β-Si<sub>3</sub>N<sub>4</sub>(0001) terminated with 6.0 Cl/nm² and 6.0 NH/nm², reaction aniline → NHPh* + H* (by N-H scission, opening one of the surface's Si-N bonds), supercell area 1.50 nm², p<sub>gas</sub> = 10 Pa by transition-state theory on HSE06-D3(BJ)//r2SCAN+rVV10 (remark: r2SCAN+rVV10 missed its lab check on sticking probabilities; a higher saddle may lie on the way; the product can fall back, so it assumes a further step that takes 1 s; with estimated vibrations) => log10 of the net rate per site in s⁻¹ at 150 °C, ignoring competing reactions -30.0, log10 of the net rate per site in s⁻¹ at 250 °C, ignoring competing reactions -24.8, log10 of the net rate per site in s⁻¹ at 350 °C, ignoring competing reactions -22.8, log10 of the net rate per site in s⁻¹ at 450 °C, ignoring competing reactions -21.6
InGaZnO<sub>4</sub> (amorphous, quench rate = 270 K/ps), Zn atom (neighbours O at 1.93, 2.10 and 2.13 Å; H at 1.62 Å; nearest metal Zn at 2.87 Å; 1.62 Å from the defect) at an O vacancy holding two H (charge +2; as one H on metal and a hydroxyl; the missing O was bonded to 3 Zn; nearest metals Zn at 1.8 Å, Zn at 2.2 Å, Zn at 2.5 Å, Zn at 3.2 Å and In at 3.7 Å) by DFT (r2SCAN) (remark: such values missed their lab check; a learned potential made the glass; the sign means little, as η is near 1) => ⁶⁷Zn C_Q -27.9 MHz, quadrupolar asymmetry parameter η<sub>Q</sub> 0.93